Calculated properties

1. NbVN2 (Pmm2), -0.8% biaxial strain in the (001) plane: SevenNet-l3i5 (machine-learned potential) (remark: without LO-TO splitting) ω_max(Γ) 599 1/cm
2. zinc selenite (Pbca), +2.25% [100] uniaxial strain: DFT (PBEsol) (remark: doubtful: the k-points may have missed a band edge, or a crossing of bands) conduction-band effective mass 1.08 mₑ
3. MoReS3Se (P3m1): r²SCAN+SOC D(E) averaged from about 0.2 eV below to about 0.2 eV above EF 0.405 states/eV per atom
4. CuInS2 (R3m): MS2 (remark: doubtful: it includes the strain energy of another functional's geometry) energy per atom referenced to the I-42d structure 41.07 meV/atom
5. Cu2GaInO4 (P-3m1): DFT (PBEsol) Hill-averaged shear modulus GH 43.61 GPa, modulus of elasticity (Hill average) 119.0 GPa, elastic constant C11 188.4 GPa, elastic constant C12 86.43 GPa, elastic constant C13 110.9 GPa
6. MoCr2Sn6 (C222): PET-OMat-S (machine-learned potential) (remark: not the ground state; without LO-TO splitting) ω_max(Γ) 176 1/cm
7. Mg4MnO5 (R-3m): DFT (PBE) volume 10 Å³/atom
8. TiSiC2 (P3m1), (11-20)-plane biaxial strain: +1.6%, cell clamped out of plane: MACE-MPA-0 (machine-learned potential) (remark: without LO-TO splitting) ω_max(Γ) 624 1/cm
9. ZnNi3O4 (R-3m): DFT (PBEsol) heat of formation -0.9 eV per atom
10. PbCdS2 (P4/mmm): rVV10 volume 24 Å³/atom
11. TiTaC2 (Pmmn), +2.4% uniaxial strain along [100]: DFT (r2SCAN) volume 11 Å³/atom
12. hexagonal close-packed palladium: DFT (PBE) Debye temperature (elastic) 245.9 K; vs experimental value: Pd (phase not stated): Debye temperature = 275 K (calorimetric, at T about half the Debye temperature)
13. NaSbV2O6 (P4mm): PBE+U volume 14 Å³/atom
14. Co3Cu4Pt (P3m1), +2.4% biaxial strain in the (0001) plane: DFT (PBEsol) unit-cell parameter a 2.615 Å, lattice parameter c 16.27 Å, crystallographic density Dx 10.79 g/cc, avg. NN distance rNN 2.486 Å, shortest Co–neighbor distance in the first coordination shell 2.377 Å, longest center-to-vertex distance in the Co coordination polyhedron 2.615 Å
15. Ga2PAs (F-43m): DFT (PBEsol) ΔE relative to the P-4m2 configuration 1.650 meV/atom
16. Mg2ZnO3 (C2/m), +1.5% biaxial strain in the (001) plane: rigid-ion Morse (force field) volume 10 Å³/atom